Computed values

- orthorhombic ScRhAl (Pnma): r2SCAN reflectance at a wavelength of 450 nm 52 %, reflectance at a wavelength of 550 nm 54 %, reflectance at a wavelength of 633 nm 53 %, reflectance at a wavelength of 650 nm 54 %
- monoclinic SiSe2F5 (C2/m): r2SCAN+rVV10 reflectance at a wavelength of 450 nm 14 %, reflectance at a wavelength of 550 nm 11 %, reflectance at a wavelength of 633 nm 9 %, reflectance at a wavelength of 650 nm 9 %